First-principles data

aqueous [Ru(C4H5NO4)(H2O)3]⁺, octahedral, doublet, ligand bound by 1 amine N and 2 carboxyl O; ligand, in any protonation state: L-aspartate by B3LYP-D4/C-PCM with no outer waters → shortest distance from Ru to a coordinated carboxyl O atom 1.983 Å, maximum bond length d(Ru–O) to the ligand's carboxyl oxygen 1.992 Å, bond length d(Ru–N) to the amine donor 2.060 Å, r_min(Ru–O_water) 2.086 Å, d_max(Ru–OH2) 2.154 Å
aqueous [Ru(C3H2O4)(OH)(H2O)3] complex, octahedral, doublet, ligand bound by 2 carboxyl O; ligand, in any protonation state: malonate by B3LYP-D4/C-PCM with no outer waters → shortest distance from Ru to a coordinated carboxyl O atom 1.996 Å, maximum bond length d(Ru–O) to the ligand's carboxyl oxygen 2.043 Å, r(Ru-OH) 1.928 Å, r_min(Ru–O_water) 2.112 Å, d_max(Ru–OH2) 2.143 Å